Calculated properties

- hexagonal La2O3 (space group P-3m1), Ge on La's site next to Ge on La's site, charge -1, spin 1/2, about C1 symmetry, nucleus: La with 7 O at 2.30 to 2.93 Å, 3.82 Å from the atom with the most spin: r²SCAN on HSE06 geometries (remark: this charge is never the stable one; the isotropic part lacks core polarization) ¹³⁹La isotropic hyperfine coupling constant 35.6 MHz, ¹³⁹La dipolar hyperfine term A_dip (A∥ = A_iso + 2A_dip) 2.50 MHz
- loss of one Cl atom from adsorbed CH3Cl to the surface, forming CH3* and Cl*, on Al-terminated NiAl(100): rev-vdW-DF2 (remark: this method missed its lab check) E_TS − E_IS, with the adsorbed reactant as initial state 0.25 eV, TS energy vs. gas-phase reactant -0.24 eV
- bromellite (beryllium oxide), interstitial hydrogen (H_i), net spin 0 μB at charge +1 and 1 μB at charge 0, in a metastable form at charge +1: DFT-r2SCAN (remark: one charge is never the lowest (negative U)) ΔQ in the one-dimensional configuration coordinate diagram (+1/0) 1.62 amu^½ Å, peak atomic displacement for the +1/0 charge-state pair 0.90 angstrom
- reaction SiHCl3* → SiHCl2* + Cl* on Ni-terminated δ-Ni2Si(100) (axes b < a < c) precovered with 5.7 Cl per nm², 1.05 nm² cell: harmonic transition-state theory on rev-vdW-DF2 (remark: this method missed its lab check on clean surfaces' barriers; the barrier may be too high, as the path starts above the reactants' lowest state) log10 of the rate constant of the forward reaction in s⁻¹ at 200 °C 3.6, log10 of the rate constant of the forward reaction in s⁻¹ at 300 °C 5.1, log10 of the rate constant of the forward reaction in s⁻¹ at 400 °C 6.1, log10 of the unblocked reaction probability per gas-surface encounter at 300 °C (no blocking by the layer) -3.7